Computed values

Formula & Theory & Remark & Result \\
\hline
R3m BaTiO3(11-20) on I4mm BaSrTi2O6(100) [perovskite (110)] & r2SCAN+rVV10 with HSE06 band edges & - & E_v(BaTiO3) - E_v(BaSrTi2O6) -0.13 eV; E_c(BaTiO3) - E_c(BaSrTi2O6) 0.23 eV \\
Fd-3m Si(100)/Pnma BiCuS2(001) junction & r2SCAN+rVV10 with HSE06 band edges & this method missed its lab check & E_v(Si) - E_v(BiCuS2) 0.19 eV; E_c(Si) - E_c(BiCuS2) 0.22 eV \\
C2/m BiSe2(100)/P4mm BaTiO3(100) junction & r2SCAN+rVV10 with HSE06 band edges & - & E_v(BiSe2) - E_v(BaTiO3) 2.44 eV; E_c(BiSe2) - E_c(BaTiO3) -0.14 eV \\
Pnma Cd2GeAs4(001)/Pca2_1 HfO2(100) junction & r2SCAN+rVV10 with HSE06 band edges & - & E_v(Cd2GeAs4) - E_v(HfO2) 3.55 eV; E_c(Cd2GeAs4) - E_c(HfO2) -1.76 eV \\
R-3c Ga2O3(10-11) on P63mc BeO(10-10) & r2SCAN+rVV10 with HSE06 band edges & - & E_v(Ga2O3) - E_v(BeO) -0.52 eV; E_c(Ga2O3) - E_c(BeO) -5.48 eV \\
F-43m NbFeSb(110)/Pbca ZnSb(010) junction & r2SCAN+rVV10 with HSE06 band edges & this method missed its lab check & E_v(NbFeSb) - E_v(ZnSb) -0.40 eV; E_c(NbFeSb) - E_c(ZnSb) 0.28 eV \\
P-4m2 InGaP2(001) [zincblende (100)] on F-43m GaP(100), fit 2 & r2SCAN+rVV10 & not checked against measurements & E_v(InGaP2) - E_v(GaP) 0.15 eV \\
Pm-3m PbTiO3(100) on R3m MoS2(0001) & r2SCAN+rVV10 with HSE06 band edges & - & E_v(PbTiO3) - E_v(MoS2) -0.38 eV; E_c(PbTiO3) - E_c(MoS2) 0.90 eV \\
F-43m CuBr(100) on I-42d ZnSnAs2(100), fit 3 & HSE & not checked against measurements & E_v(CuBr) - E_v(ZnSnAs2) 0.27 eV; E_c(CuBr) - E_c(ZnSnAs2) 1.79 eV \\
Fm-3m KI(110)/Pa-3 PtAs2(110) junction & r2SCAN+rVV10 with HSE06 band edges & - & E_v(KI) - E_v(PtAs2) -1.92 eV; E_c(KI) - E_c(PtAs2) 2.15 eV \\
R3m GeTe(11-20)/P6_3/mmc BaAgP(10-12) junction & r2SCAN+rVV10 with HSE06 band edges & this method missed its lab check & E_v(GeTe) - E_v(BaAgP) 0.12 eV; E_c(GeTe) - E_c(BaAgP) -0.02 eV \\
Fm-3m LaN(100)/Pa-3 PtAs2(100) junction & r2SCAN+rVV10 with HSE06 band edges & - & E_v(LaN) - E_v(PtAs2) -0.56 eV; E_c(LaN) - E_c(PtAs2) -0.59 eV \\
Pm-3m Ca3BiN(110) on P63/mmc LiNbO2(0001) & r2SCAN+rVV10 with HSE06 band edges & this method missed its lab check & E_v(Ca3BiN) - E_v(LiNbO2) 1.01 eV \\
Pm-3m TlCl(110)/R-3m Bi2Te3(0001) junction & r2SCAN+rVV10 with HSE06 band edges & - & E_v(TlCl) - E_v(Bi2Te3) -0.60 eV; E_c(TlCl) - E_c(Bi2Te3) 1.53 eV \\
F-43m SiGe(110) on I-42d CuAlSe2(110) & r2SCAN+rVV10 & not checked against measurements & E_v(SiGe) - E_v(CuAlSe2) 0.67 eV; E_c(SiGe) - E_c(CuAlSe2) -0.17 eV \\
Fm-3m CeO2(111)/R-3m Bi2Te3(0001) junction & r2SCAN+rVV10 with HSE06 band edges & - & E_v(CeO2) - E_v(Bi2Te3) -1.98 eV; E_c(CeO2) - E_c(Bi2Te3) 1.41 eV \\
I-42d CdGeAs2(101) on I-42d AgGaSe2(101), fit 2 & r2SCAN+rVV10 & this method missed its lab check & E_v(CdGeAs2) - E_v(AgGaSe2) 0.28 eV; E_c(CdGeAs2) - E_c(AgGaSe2) -0.42 eV \\
I-42d ZnGeP2(101)/I-42d CuGaSe2(101) junction, lattice match 2 & HSE & this method missed its lab check & E_v(ZnGeP2) - E_v(CuGaSe2) -0.02 eV; E_c(ZnGeP2) - E_c(CuGaSe2) 0.48 eV \\
P6_3mc BeO(10-10)/P4/nmm BiOF(001) junction & r2SCAN+rVV10 with HSE06 band edges & this method missed its lab check & E_v(BeO) - E_v(BiOF) 0.28 eV; E_c(BeO) - E_c(BiOF) 5.78 eV \\
P-4m2 Ga2AsP(001) [zincblende (100)]/I-42d ZnSnP2(100) junction, lattice match 4 & r2SCAN+rVV10 & not checked against measurements & E_v(Ga2AsP) - E_v(ZnSnP2) 0.05 eV; E_c(Ga2AsP) - E_c(ZnSnP2) 0.15 eV \\
Fddd BaAu2P4(001) on Pm-3m LaAlO3(110) & r2SCAN+rVV10 with HSE06 band edges & - & E_v(BaAu2P4) - E_v(LaAlO3) 3.01 eV; E_c(BaAu2P4) - E_c(LaAlO3) -1.10 eV \\
Pnnm FeSe2(101)/P6_3/mmc InGaO3(11-20) junction & r2SCAN+rVV10 with HSE06 band edges & - & E_v(FeSe2) - E_v(InGaO3) 1.54 eV; E_c(FeSe2) - E_c(InGaO3) -0.19 eV \\
P63/mmc InSe(0001) on Pnma BaCu2S2(101) & r2SCAN+rVV10 with HSE06 band edges & - & E_v(InSe) - E_v(BaCu2S2) -0.92 eV; E_c(InSe) - E_c(BaCu2S2) -1.83 eV \\
R-3m Ge4As2Te7(0001)/Fm-3m PbTe(111) junction & r2SCAN+rVV10 with HSE06 band edges & this method missed its lab check & E_v(Ge4As2Te7) - E_v(PbTe) 0.07 eV; E_c(Ge4As2Te7) - E_c(PbTe) -0.01 eV \\
I-42d ZnGeAs2(110)/F-43m SiGe(110) junction & r2SCAN+rVV10 & not checked against measurements & E_v(ZnGeAs2) - E_v(SiGe) -0.19 eV; E_c(ZnGeAs2) - E_c(SiGe) -0.27 eV \\
Immm CsO(010) on Fm-3m PbSe(111) & r2SCAN+rVV10 with HSE06 band edges & this method missed its lab check & E_v(CsO) - E_v(PbSe) 0.09 eV; E_c(CsO) - E_c(PbSe) 3.16 eV \\
Pa-3 PtAs2(110)/Fd-3m Mg2GeO4(110) junction & r2SCAN+rVV10 with HSE06 band edges & - & E_v(PtAs2) - E_v(Mg2GeO4) 3.06 eV; E_c(PtAs2) - E_c(Mg2GeO4) -1.55 eV \\